{"compound": "KNaCa2Br6", "space_group": "R3", "method": "DFT-LDA", "hole eff. mass (directional harmonic avg.) [m_0]": 0.871}
{"compound": "KFe2IO6", "space_group": "R3", "method": "PBEsol+SOC", "remark": "doubtful", "hole eff. mass (directional harmonic avg.) [m_0]": 2.358}
{"compound": "CsSrSb", "space_group": "P4/nmm", "method": "r2SCAN meta-GGA", "hole eff. mass (directional harmonic avg.) [m_0]": 1.089}
{"compound": "CaBiS2Cl", "space_group": "C2/m", "method": "EV93", "hole eff. mass (directional harmonic avg.) [m_0]": 2.003}
{"compound": "Bi2STeBr2", "space_group": "P3m1", "method": "r²SCAN+D3(BJ)", "hole eff. mass (directional harmonic avg.) [m_0]": 1.309}
{"compound": "Mg3InGaO6", "space_group": "R3m", "method": "SOGGA", "remark": "doubtful", "hole eff. mass (directional harmonic avg.) [m_0]": 2.158}
{"compound": "BaSr2Al4O9", "space_group": "R-3m", "method": "HLE17", "remark": "doubtful", "hole eff. mass (directional harmonic avg.) [m_0]": 1.485}
{"compound": "Li3PTe4", "space_group": "P-43m", "method": "GGA-PBEsol", "hole eff. mass (directional harmonic avg.) [m_0]": 1.347, "Hill shear modulus [GPa]": 2.64, "Hill-averaged Young's modulus [GPa]": 6.99, "elastic stiffness coefficient c11 [GPa]": 13.61, "elastic stiffness coefficient c12 [GPa]": 3.05}